hexagonal As2CuHf6(10-10) surface [P-62m], 19.0 Å thick layer by r2SCAN meta-GGA => E_surf 1.8 J m-2
HgZnSSe [Pm], (010) surface, 6.0 Å film by r2SCAN meta-GGA => E_surf 0.3 J m-2
tetragonal CaPt2Y(1 1 0) surface [P4/mmm], 9.8 Å thick layer by vdW-DF-C09 (remark: doubtful: it includes the strain energy of another functional's geometry) => E_surf 1.3 J m-2
tetragonal Al3Co2Mn(1 1 0) surface [P4/mmm], 8.0 Å thick layer by r2SCAN meta-GGA (remark: doubtful) => E_surf 2.1 J m-2
PdAg8 [I4/mmm], (110) surface, 12.1 Å film by EAM (force field) => E_surf 0.9 J m-2
Heusler ZrNi2In [Fm-3m], (110) surface, 6.6 Å film by r2SCAN meta-GGA => E_surf 1.6 J m-2
tetragonal AsIn(0 0 1) surface [P42/mnm], 10.8 Å thick layer by PBEsol+D3(BJ) (remark: doubtful: it includes the strain energy of another functional's geometry) => E_surf 0.8 J m-2 [observed: AsIn (F-43m): surface energy 0.43 J/m² (single crystal, (110) face, indentation)]
GaInAs2 [Pmc21], (110) surface, 10.7 Å film by r2SCAN-L (remark: doubtful: it includes the strain energy of another functional's geometry) => E_surf 0.5 J m-2
monoclinic Hg3Se2Te(0 1 0) surface [Cc], 13.3 Å thick layer by mBEEF (remark: doubtful: it includes the strain energy of another functional's geometry) => E_surf 0.1 J m-2
tetragonal Ag2Al4Ni(1 0 0) surface [I4mm], 5.7 Å thick layer by HSE06 hybrid DFT (remark: doubtful: it includes the strain energy of another functional's geometry) => E_surf 0.9 J m-2
orthorhombic Nb(0 0 1) surface [Cccm], 14.4 Å thick layer by DFT (PBEsol) => E_surf 2.0 J m-2 [observed: Nb (Im-3m): mean surface energy 2.1 J/m² (high temperature, printed temperature unit doubtful)]
CaMg5La4 [P4/mmm], (101) surface, 15.4 Å film by r2SCAN meta-GGA => E_surf 0.9 J m-2
cubic GeMn4S8(0 0 1) surface [F-43m], 4.6 Å thick layer by SevenNet-0 (machine-learned potential) => E_surf 0.2 J m-2
Ga3B2P3Sb2 [R3m], (11-20) surface, 5.6 Å film by r2SCAN meta-GGA => E_surf 0.6 J m-2
rhombohedral TaW6(10-10) surface [R-3], 3.4 Å thick layer by r2SCAN+D3(BJ) (remark: doubtful: it includes the strain energy of another functional's geometry) => E_surf 4.0 J m-2
In3AlN3P [Cm], (010) surface, 10.7 Å film by LAK (remark: doubtful: it includes the strain energy of another functional's geometry) => E_surf 1.2 J m-2